{"compound": "rhombohedral lanthanum aluminate", "space_group": "R3̄c", "system": "Mg–Ca complex (Mg_Al–Ca_La), charge 0, atom: Mg with 6 O at 1.96 to 2.14 Å, part of the defect", "method": "r2SCAN ΔSCF", "remark": "such values missed their lab check, which had only other elements; the frozen core may make Mg's shifts 10 to 20% too large", "Mg 2p core-level shift with respect to Mg_Al in the -1 charge state [eV]": 0.43, "Mg 2p initial-state CLS vs. Mg_Al (q = -1) [eV]": 0.41, "core-hole screening contribution to the Mg 2p binding-energy shift with respect to substitutional Mg_Al with charge -1 [eV]": 0.02}